Calculated properties

When Y2PtTl [#123] is calculated with r²SCAN, the magnetic moment is 0.00 μB/atom.
We ran GW (G0W0@HSE06) on Ca3AsCl3 [#221] and found that its calculated bandgap energy is 4.10 eV.
We ran r²SCAN on Ra3Sm4O9 [#174] and found that its volume per atom is 19.2 A^3/atom.
As measured, MnMoO4 (α, C2/m) has a density of 4.05 g/cm³ (297 K, pycnometry). When manganese molybdate [#186] is calculated with r2SCAN+U, the ρ is 2.16 g/cm³ and the energy relative to competing phases is 83 meV per atom.